Simulation summary

According to HSE, interstitial O near the a-Al2O3/a-InGaZnO4 interface (2.3 Å into the amorphous Al2O3 layer from interface #1, charge-+1 geometry bonded to 1 Al + 1 In + 1 O, charge--2 geometry bonded to 2 Al + 1 In) (remark: one site in one model; includes a wider rearrangement of the stack; the defect moves or rebonds away from this site; not converged with the cell's size; its depth differs with its charge; this method missed its lab check) has a thermodynamic transition level ε(0/-2) relative to the valence band maximum of amorphous InGaZnO4 of 1.58 eV and an E_CBM(a-InGaZnO4) − ε(0/-2) of 1.04 eV.
At the r²SCAN level, missing O atom with N added, near the boundary of amorphous SiO2 on amorphous InGaZnO4 (model 2) (d_int = 1.3 Å (in a-InGaZnO4, from interface #2)) (remark: one site in one model; the glass itself may hold the carrier; the defect moves or rebonds away from this site; includes a wider rearrangement of the stack; an unsure charge correction; the same calculation in HSE06 missed its lab check) shows a thermodynamic transition level ε(+5/+2) relative to the valence band maximum of amorphous InGaZnO4 of 0.77 eV.
At the TASK level, interstitial O near the a-HfO2/a-InGaZnO4 interface (0.7 Å from interface 1 on the a-InGaZnO4 side, q = +1: 1 In + 1 O neighbours, q = -2: 1 Ga + 1 In + 1 Zn neighbours) (remark: one site in one model; the glass itself may hold the carrier; the same calculation in HSE06 missed its lab check) shows a thermodynamic transition level ε(+1/0) relative to the valence band maximum of amorphous InGaZnO4 of 0.52 eV.